First-principles data

Q: What does r²SCAN+rVV10 give for ZrS (space group P63/mmc)?
A: The G-modulus is 81 GPa and the Young's modulus is 206 GPa.